First-principles data

At the HSE06 level, the (Vac_As–Vac_B) defect complex in cubic BAs in F-43m (remark: v_As–v_B can rearrange into a lower defect; v_As(0) can rearrange into a lower defect) shows a binding energy (positive if they attract) (between neutral defects) of 2.59 eV.

At the r²SCAN level, a rock-salt ScN(110) slab (top layer a half layer of ScN, then ScN) shows a surface energy of 2.13 J/m2.

At the HSE06 level, the (001) surface of Sr2GdSbO6 in P21/c (ending in 2 O over GdSb, from the bulk band edges) shows an ionization energy of 6.45 eV.

According to r2SCAN+rVV10, an orthorhombic Ca2MgSb2(100) slab in Cmc2_1 (top layer Ca2MgSb2, then Ca2MgSb2) has a calculated gap at face of 0.81 eV.